Compound, System, Method, Remark, "Median log10 gas permeability over 5 cells (mol·m⁻¹·s⁻¹·Pa⁻¹, dilute limit, 25 °C)", "Median log10 gas permeability over 5 cells (mol·m⁻¹·s⁻¹·Pa⁻¹, dilute limit, 200 °C)", "Median log10 gas permeability over 5 cells (mol·m⁻¹·s⁻¹·Pa⁻¹, dilute limit, 400 °C)", "Median log10 gas permeability over 5 cells (mol·m⁻¹·s⁻¹·Pa⁻¹, dilute limit, 900 °C)"
low-density amorphous SiO₂, one N2 molecule, transition-state theory on rev-vdW-DF2 on r2SCAN+rVV10 geometries, "not checked against measurements; the glass is a bond-switching model; uncertain by an order of magnitude or more; a real film may be far more permeable; in some cells one of the path's saddles is unconfirmed, so the barrier may be too low, or the top is approximate, as no saddle converged, or what the saddle joins is unconfirmed, or the barrier is only a lower bound for its path", -14.8, -14.6, -14.3, -13.8